Computed values

[r²SCAN+rVV10] Pb7SiTe8 (Fm-3m, No. 225): net magnetic moment μ = 0.0 μ_B/atom
[r²SCAN+rVV10] Ba5Bi2O2 (P4/mmm, No. 123): net magnetic moment μ = 0.0 μ_B/atom
[r²SCAN+rVV10] SrPdSb (P-6m2, No. 187): net magnetic moment μ = 0.0 μ_B/atom
[r²SCANh] BaO3 (P-421m): net magnetic moment μ = 0.0 μ_B/atom
[r2SCAN] BaSrCu2O4 (P4/mmm, No. 123): net magnetic moment μ = 0.0 μ_B/atom
[r2SCAN] Ti3TaN2 (Cmcm, No. 63): net magnetic moment μ = 0.0 μ_B/atom
[r²SCAN+U] Li4Fe3AlO8 (P-4m2): net magnetic moment μ = 0.0 μ_B/atom
[r²SCAN+rVV10] zinc-blende CdTe (F-43m): net magnetic moment μ = 0.0 μ_B/atom